When a (11-20)-oriented surface of GaAlSb2 [R3m, no. 160] (8.8 Å thick) is calculated with LDA, the surface energy is 0.7 J m⁻². We ran LDA on a (0001)-oriented surface of alpha-quartz GeO2 (11.6 Å thick) (remark: doubtful: it includes the strain energy of another functional's geometry) and found that its surface energy is 0.4 J m⁻². When a (110)-oriented surface of NbTaC2 [P4/mmm, no. 123] (8.9 Å thick) is calculated with PBEsol, the surface energy is 1.8 J m⁻². We ran PBEsol on the (110) surface of YInN2 [P4/mmm] (7.2 Å film) and found that its surface energy is 0.9 J m⁻². When a (010)-oriented surface of PtPdSe2S2 [P2_1/c, no. 14] (5.6 Å thick) is calculated with r2SCAN (remark: doubtful: it includes the strain energy of another functional's geometry), the surface energy is 0.9 J m⁻². When a (010)-oriented surface of In3PAs2 [Imm2, no. 44] (6.3 Å thick) is calculated with WC (remark: doubtful: it includes the strain energy of another functional's geometry), the surface energy is 0.6 J m⁻². When a (10-10)-oriented surface of Ga3Sc2AlN6 [P31m, no. 157] (4.9 Å thick) is calculated with PBEsol, the surface energy is 1.7 J m⁻². When a (001)-oriented surface of In [Fm-3m, no. 225] (16.4 Å thick) is calculated with PET-MAD-S 1.6 (machine-learned potential), the surface energy is 0.4 J m⁻². As measured, In (I4/mmm) has a mean surface energy of 0.63 J/m² (generally measured just below melting point).